Simulation summary

Within r²SCAN, Ba₃(CN₂)₂ (Immm) is found to have a plasmonic quality factor −ε1/ε2 at 633 nm of 0.22, a solar-weighted absorptance of an optically thick sample of 61 %, a fraction of daylight transmitted by a 10-nm-thick film of 65 %, a spectral width of the hyperbolic regime of 0.41 eV and an average interband ε₂ between 800 and 2500 nm of 12.

intermetallic SrScIn (P6₃/mmc) was studied in r²SCAN, where its plasmonic quality factor −ε1/ε2 at 633 nm equals 0.32, its solar-weighted absorptance of an optically thick sample equals 44 %, its fraction of daylight transmitted by a 10-nm-thick film equals 38 %, its spectral width of the hyperbolic regime equals 0.00 eV and its average interband ε₂ between 800 and 2500 nm equals 34.

Within r²SCAN, barium palladium silicide (Ba₂Pd₂Si) (Fdd2) is found to have a plasmonic quality factor −ε1/ε2 at 633 nm of 0.30, a solar-weighted absorptance of an optically thick sample of 48 %, a fraction of daylight transmitted by a 10-nm-thick film of 36 %, a spectral width of the hyperbolic regime of 0.00 eV and an average interband ε₂ between 800 and 2500 nm of 28.